DFT results

| Compound | Symmetry | Case | Method | Computed bandgap [eV] |
|---|---|---|---|---|
| MoIrS$_{4}$ | - | freestanding sheet | LDA | 0.0 |
| GaCsO$_{2}$ | #227 | - | HSE06@PBE | 4.7 |